When the gas-phase dissociation AlHMe2 → AlHMe + CH3 is calculated with ωB97M-V//ωB97X-D3(BJ) (remark: not checked against measurements), the bond dissociation energy (BDE) at 0 K is 3.62 eV. When the gas-phase dissociation TiEt → Ti + C2H5 is calculated with B2GP-PLYP-D3(BJ)//ωB97X-D3(BJ) (remark: not checked against measurements; a ground state's spin is unsure), the bond dissociation energy (BDE) at 0 K is 1.74 eV.